Simulation summary

Compound	Space group	Functional	Mean atomic volume [Å³ per atom]
NaTaN2	R-3m	DFT (PBEsol)	12
rhombohedral InSc₂S	R-3m	DFT (r2SCAN)	21